Calculated properties

Calculations on an In atom (neighbours O at 2.10, 2.14, 2.15 and 2.18 Å; H at 1.98 Å; nearest metal Ga at 3.21 Å; 1.98 Å from the defect) at interstitial H (charge -1; as H on metal; nearest metals In at 2.0 Å, Ga at 2.1 Å, In at 2.2 Å, Ga at 2.6 Å and Ga at 3.0 Å) in amorphous In-Ga-Zn oxide (In:Ga:Zn = 2:2:1) with r2SCAN (remark: not checked against measurements; a learned potential made the glass; usually not the lowest form at this charge; without the cell's charged background, about 0.2 eV higher per unit of positive charge; with the core hole its sign may differ) yield an initial-state ΔBE(In 1s) vs. the In mean in the defect-free film of 0.00 eV and an initial-state In 1s core-level binding energy shift relative to the same atom in the defect-free structure of -0.29 eV.
Calculations on the reaction CH3O* → HCHO* + H* on Al-terminated γ-TiAl(110) with rev-vdW-DF2 yield a C-H separation at the saddle point for the dissociating bond of 1.47 angstrom, an imaginary frequency of the transition state (magnitude, rigid slab) of 1133 cm-1, a net adsorbate charge at the transition state from Bader analysis of -1.55 e and a zero-point energy correction to the forward activation energy of -0.15 eV.
With HSE06 + Boltzmann transport with a constant mean free path, we obtain for Ni2Zn3Ge (Fd-3m) (r2SCAN-relaxed structure) (remark: not checked against measurements) an orbital magnetoresistance with the field perpendicular to the current (three-axis average, field × mean free path = 100 T nm) of 3.9 %, an orbital magnetoresistance with the field perpendicular to the current (three-axis average, field × mean free path = 1000 T nm) of 56 %, an ordinary (orbital) longitudinal magnetoresistance averaged over three axes at a field–mean-free-path product of 100 T nm of 2.4 % and an ordinary (orbital) longitudinal magnetoresistance averaged over three axes at a field–mean-free-path product of 1000 T nm of 38 %.
Calculations on an O atom (bonded to 1 Ga and 2 Zn; 3.24 Å from the defect) at an O vacancy (charge 0; the missing O was bonded to 1 Ga and 2 Zn; nearest metals Zn at 1.4 Å, Ga at 1.5 Å, Zn at 2.2 Å, Ga at 3.2 Å and Ga at 3.5 Å) in a-GaZnO (Ga:Zn = 1:2) with r2SCAN (remark: such values missed their lab check; a learned potential made the glass) yield a ¹⁷O quadrupole coupling C_Q (eQV_zz/h) of 4.57 MHz and a ηQ of 0.31.
Calculations on the TMIn precursor adsorbed on a bare (110)-oriented InP substrate (coverage 0.68 per nm², reacted: split into InC2H6 (on In and P) and CH3 (on P), 1 In-C bond opened) with r2SCAN+rVV10 (remark: this method missed its lab check; other products may be lower) yield a reactive adsorption energy from the gas (negative if exothermic) of -1.92 eV.
Calculations on D022-TiGa3 (I4/mmm) with LAK (remark: not checked against measurements) yield an a-axis ρ₀λ figure of merit in the constant-mean-free-path approximation of 14.0 ×10⁻¹⁶ Ω m², a ρ₀λ product along c (constant mean free path approximation) of 15.2 ×10⁻¹⁶ Ω m² and an orientation-averaged ρ₀λ figure of merit in the constant-mean-free-path approximation of 14.4 ×10⁻¹⁶ Ω m².
Calculations on adsorbed CH3OH on Al-terminated Al3Ta(110) with detailed balance with unit sticking on rev-vdW-DF2 (remark: this method missed its lab check on binding energies) yield a log10 k_des(200 °C) in s⁻¹ of 8.9, a log10 k_des(300 °C) in s⁻¹ of 10.1 and a log10 k_des(400 °C) in s⁻¹ of 10.9.
Calculations on an O_3≡Si• defect near the interface of SiO2 on the polar faces of 4H-SiC (4.6 Å into the amorphous SiO2 from interface 1, the Si face, (0001), of 4H-SiC against SiO2, total charge 0, reaction: Si• + H2 → Si-H + H) with HSE06 + transition-state theory with a kT/h prefactor (remark: one path at one site in one model; this method missed its lab check) yield a log10(k_forward [s⁻¹]), ZPE included, at 125 °C of 8.5 and a log10(k_forward [s⁻¹]), ZPE included, at 400 °C of 10.5.
Calculations on an adatom of I on free-standing monolayer h-BN with r2SCAN+rVV10 (remark: such values missed their lab check) yield a (+/0) defect level above the top of the valence band of -0.90 eV, an ε(+1/0) − E_vac of -6.94 eV, a (0/-) defect level above the top of the valence band of 2.25 eV and an ε(0/-1) − E_vac of -3.79 eV.
With LDA, we obtain for polar orthorhombic (Pca21) Hf0.5Zr0.5O2 with Al on 3.12% of the cation sites and Ta on 3.12% of the cation sites (stress-free, one quasi-random Hf15Zr15AlTaO64 cell, lowest unconstrained path found for polarization reversal in 32 formula units) (remark: not checked against measurements) a ΔEsw (switching barrier) of 35.7 meV per formula unit.
Calculations on BuPO3H2 adsorbed on Mo(110), with half a layer of O in threefold hollows (2×1) (adsorbed as the whole molecule, 0.55 per square nanometre) with r2SCAN+rVV10 (remark: at best metastable, as a reacted form is lower in r2SCAN+rVV10) yield a sum of the net atomic Bader charges over the adsorbate of 0.07 e and a work function change upon adsorption of -0.71 eV.
With LDA, we obtain for polar orthorhombic (Pca21) ZrO2 with Ce on 12.5% of the cation sites ((001) film at -2% biaxial strain, one quasi-random Zr28Ce4O64 cell, single domain, axis 1 the long one and 3 along the polarization as counted from fluorite) (remark: not checked against measurements) a C11 of 422 GPa, a C22 of 396 GPa, a C33 of 422 GPa, a C23 of 162 GPa, a C13 of 162 GPa and a C12 of 202 GPa.
With DD-r2SCAN, we obtain for S replacing O in bixbyite In2O3 (total spin moment of 0 μB in the +4 charge state and 1 μB in the +3 charge state, with a metastable structure in the +4 charge state) (remark: the same atoms are lower as another defect; one charge is never the lowest (negative U)) a (4+/3+) defect level above the top of the valence band of 0.93 eV and a (4+/3+) defect level below the bottom of the conduction band of 2.59 eV.
With r2SCAN, we obtain for a Ga atom (bonded to 4 O; to 5 O without the defect; 2.68 Å from the defect) at an O vacancy holding one H (charge +1; as H on metal; the missing O was bonded to 3 Ga; nearest metals Ga at 1.7 Å, Ga at 2.7 Å, Zn at 3.2 Å, Ga at 3.3 Å and Zn at 3.5 Å) in a-In–Ga–Zn–O with cation ratio In:Ga:Zn = 1:2:1 (remark: not checked against measurements; a learned potential made the glass; without the cell's charged background, about 0.2 eV higher per unit of positive charge; with the core hole its sign may differ) an initial-state ΔBE(Ga 1s) vs. the Ga mean in the defect-free film of -0.39 eV and an initial-state Ga 1s core-level binding energy shift relative to the same atom in the defect-free structure of -0.09 eV.
With DD-PBE0, we obtain for substitutional N at the O site in a-InGaZnO with In:Ga:Zn = 5:1:3 (on O site, pre-defect bond distances 2.06 Å to Zn and 2.09/2.12/2.46 Å to In, EC − EF = 0, w.r.t. ½N2 and ½O2) (remark: a learned potential made the glass; not checked against measurements, and a related check on crystals missed; a single hole may be bound too weakly; one site in one model) a formation energy of the defect in the 0 charge state of 4.61 eV.
With B2GP-PLYP-D3(BJ)//ωB97X-D3(BJ), we obtain for gaseous Pd(hfac)⁺ (singlet, cation of: (hexafluoroacetylacetonato)palladium) a S–T gap E_triplet − E_singlet (without ZPVE) of 0.42 eV.
With HSE06 on r2SCAN geometries, we obtain for an O atom (bonded to 1 In and 3 Zn at 1.91 to 2.30 Å) in amorphous InGaZnO4 cooled from the melt at 270 K/ps (sample 4, generated by quenching, no defect introduced) (remark: such values missed their lab check; a learned potential made the glass) a ¹⁷O quadrupole coupling C_Q (eQV_zz/h) of 3.67 MHz.
With a collision-limit estimate on ωB97M(2)//PBE0-D3(BJ), we obtain for the gas-phase reaction Zr(NHMe)(OMe)3 → Zr(OMe)3 + NHMe (remark: not checked against measurements) an upper-limit estimate of log10(k∞ / s⁻¹) at T = 200 °C of -22.0, an upper-limit estimate of log10(k∞ / s⁻¹) at T = 300 °C of -14.8 and an upper-limit estimate of log10(k∞ / s⁻¹) at T = 400 °C of -9.6.
Calculations on B6P (R-3m) with optB88-vdW//rev-vdW-DF2 (remark: not checked against measurements) yield a formation energy per atom (from α-boron and black phosphorus) of -0.31 eV per atom.
With a collision-limit estimate on ωB97M(2)//PBE0-D3(BJ), we obtain for the gas-phase reaction YCp3(NCMe) → YCp3 + MeCN (NCMe: acetonitrile) (remark: not checked against measurements) an upper-limit estimate of log10(k∞ / s⁻¹) at T = 200 °C of 10.2, an upper-limit estimate of log10(k∞ / s⁻¹) at T = 300 °C of 11.4 and an upper-limit estimate of log10(k∞ / s⁻¹) at T = 400 °C of 12.3.
With r2SCAN+rVV10, we obtain for the reaction O-H* + MoOCl4 → O-MoOCl3* + HCl on OH-covered Cu2O(100) (5.6 bridging OH per nm²), a model for native Cu oxide (1.43 nm² surface unit cell) (remark: this method missed its lab check on barriers; a spin crossing wasn't calculated) an apparent activation energy relative to the separated reactants of -2.22 eV.
With harmonic transition-state theory on optB88-vdW//rev-vdW-DF2, we obtain for SiBr2N(CH3)2* → SiBrN(CH3)2* + Br* on the Si-terminated tetragonal MoSi2(112) surface (remark: the same calculation in rev-vdW-DF2 missed its lab check on barriers) a lg(k_fwd/s⁻¹) at 200 °C of 11.5, a lg(k_fwd/s⁻¹) at 300 °C of 11.7, a lg(k_fwd/s⁻¹) at 400 °C of 11.8 and a log10 of the site-normalized backward rate constant in s⁻¹ at unit coverages, 300 °C of 9.5.
Calculations on *NH3 + *Cl → *NH2 + *HCl over Si-terminated TiSi(210) (cell axes b < c < a) with rev-vdW-DF2 (remark: not checked against measurements) yield a ΔrE for separately adsorbed species of 1.46 eV.
Calculations on an In atom (bonded to 6 O; 3.99 Å from the defect) at an O vacancy holding one H (charge +1; as H on metal; the missing O was bonded to 3 In and 1 Zn; nearest metals In at 2.0 Å, In at 2.2 Å, Zn at 2.3 Å, In at 2.4 Å and Zn at 3.2 Å) in a-In–Ga–Zn–O with cation ratio In:Ga:Zn = 4:1:1 with HSE06 on r2SCAN geometries (remark: such values missed their lab check, which had only other elements; a learned potential made the glass) yield an indium-115 quadrupolar coupling C_Q of 216 MHz.
Calculations on a rutile (001) TiO2/SiO2 SL (1 and 3 cation planes in turn, stress-free, space group Cmmm, the ideal rutile cell's axes a ≤ b) with LDA (remark: not checked against measurements) yield a unit-cell edge length a of 4.263 angstrom, a lattice constant b of 4.263 angstrom, a c of 2.743 angstrom, a V/Z of 24.92 Å^3 and a maximum deviation from 90° of the angles between lattice vectors of 0.9 degrees.
With HSE06 ΔSCF on r2SCAN geometries, we obtain for a Zn atom (with a share of the trapped electrons; neighbours O at 1.90 and 2.08 Å; nearest metal Zn at 2.73 Å; 2.59 Å from the defect) at an O vacancy holding one H (charge -1; as H on metal; the missing O was bonded to 4 Zn; nearest metals Zn at 1.8 Å, Zn at 1.9 Å, Zn at 2.4 Å, Zn at 2.6 Å and Zn at 3.2 Å) in amorphous In-Zn oxide (In:Zn = 1:5) (remark: not checked against measurements; a learned potential made the glass; it may ionize in a larger cell; metals trap two of the electrons, and in HSE06 such forms are almost never as stable as charge +1; without the cell's charged background, about 0.2 eV higher per unit of positive charge) a ΔEB(Zn 2p) with respect to the pristine-film Zn average of -0.29 eV.
With PBEsol, we obtain for the zinc-blende phase of Al0.75Sc0.25N in which zinc substitutes for 4.17% of the cations and oxygen for 4.17% of the anions (fully relaxed, single Al34Sc12Zn2N46O2 SQS) (remark: not checked against measurements) an energy referenced to the wurtzite polymorph of 88.9 meV per formula unit.
With r2SCAN+rVV10//rev-vdW-DF2, we obtain for Rh(acac)(CO)2 adsorbed on Si-terminated MnP-type RhSi(011) (axes b < a < c) (acac: acetylacetonate) (remark: the same calculation in rev-vdW-DF2 missed its lab check) an E_ads (negative if bound) of -3.29 eV and a formation energy ΔEf with respect to solid rhodium and gaseous CH4, H2O and H2 of 7.69 eV.
With r2SCAN + Boltzmann transport with a constant mean free path, we obtain for LiPtAl2 (Fm-3m) (r2SCAN-relaxed structure) (remark: not checked against measurements) an orbital magnetoresistance with the field perpendicular to the current (three-axis average, field × mean free path = 100 T nm) of 0.54 %, an orbital magnetoresistance with the field perpendicular to the current (three-axis average, field × mean free path = 1000 T nm) of 18 %, an ordinary (orbital) longitudinal magnetoresistance averaged over three axes at a field–mean-free-path product of 100 T nm of 0.45 % and an ordinary (orbital) longitudinal magnetoresistance averaged over three axes at a field–mean-free-path product of 1000 T nm of 15 %.
With r2SCAN-D4/SMD//B3LYP-D4 with no outer waters, we obtain for the formation of [Al(C5H7O2)(H2O)4]²⁺ and 2 H2O from [Al(H2O)6]³⁺ and C5H7O2⁻ in aqueous solution (ligand, in any protonation state: acetylacetonate) (remark: the same calculation in ωB97M-V/SMD missed its lab check; the method's mean absolute error on like measurements is 8.8 log units) a log10 of the complex formation constant at 25 °C of 23.8.
Calculations on the V_O+H complex in a-InGaO with In:Ga = 2:1 (n-type limit (EF at the CBM), references ½O2 and ½H2) with HISS (remark: a learned potential made the glass; not checked against measurements; some of its traps are shallow in r2SCAN, and may ionise in a larger cell) yield a formation energy spread (1σ) over sites at charge -1 of 0.56 eV.
With ωB97X-D3(BJ), we obtain for gaseous As(OEt)3⁻ (doublet, anion of: triethoxyarsine) (remark: the ion is at best metastable) a distance from the As centre to the nearest ligand O atom of 1.803 angstrom, a largest As–O separation between centre and ligand of 2.042 angstrom, an O-As-O bond angle (min.) of 84 degrees and a widest angle at arsenic between two As–O bonds of 169 degrees.